DFT results

According to r²SCAN+rVV10, a PtSn2(110) [Fm-3m]/CoSi2(110) [Fm-3m] stack has a work of separation (WoS) of 2.01 J/m2, a shortest nearest-neighbor distance across the interface of 2.60 angstrom and a work function of the film minus that of the substrate of -0.45 eV.
According to r²SCAN+rVV10, Sb(0001) on a Ca-terminated CaTiO3(010) substrate (remark: this method failed a lab check: a work of adhesion's change between two substrates) has an interfacial cleavage energy of 0.37 J/m2, an interfacial work of adhesion (bounded above by 2γ of the metal) of 0.37 J/m2 and a contact angle (CA) of 77 deg.
At the r²SCAN+rVV10 level, a TaAs2(20-1) [C2/m]/SiO2(001) [I-42d] stack (remark: this method failed a lab check: work of separation) shows a work of separation (WoS) of 1.32 J/m2.
At the r²SCAN+rVV10 level, Cu(111) on a K-terminated KMgF3(001) substrate (remark: this method failed a lab check: a work of adhesion's change between two substrates) shows an interfacial cleavage energy of 0.32 J/m2, an interfacial work of adhesion (bounded above by 2γ of the metal) of 0.32 J/m2 and a contact angle (CA) of 146 deg.
At the r²SCAN+rVV10 level, Pt(111) on a Ti5Si3(10−10) substrate (remark: this method failed its lab check) shows an interfacial cleavage energy of 5.29 J/m2, an interfacial work of adhesion (bounded above by 2γ of the metal) of 4.20 J/m2 and a contact angle (CA) of 0 deg.
According to r²SCAN+rVV10, P21/c PrCuS2(001) on P21/c La2SiO5(10-1) has a work of separation (WoS) of 0.82 J/m2, a shortest nearest-neighbor distance across the interface of 2.37 angstrom and an interface dipole of 1.09 eV.
According to r²SCAN+rVV10, Os(0001) on a β-gallia-type Ga2O3(100) substrate (remark: this method failed a lab check: a work of adhesion's change between two substrates) has an interfacial cleavage energy of 1.14 J/m2, an interfacial work of adhesion (bounded above by 2γ of the metal) of 1.14 J/m2 and a contact angle (CA) of 133 deg.
At the r²SCAN+rVV10 level, an YZn(110) [Pm-3m]/Li3NbO4(110) [I-43m] stack (remark: this method failed a lab check: work of separation) shows a work of separation (WoS) of 1.23 J/m2.